Simulation summary

With r2SCAN+rVV10, we obtain for the La-Pd compound La3Pd4 [R-3] a net magnetic moment of 0.00 μB/atom.
Calculations on InN (indium nitride) with r2SCAN+rVV10 yield a net magnetic moment of 0.00 μB/atom.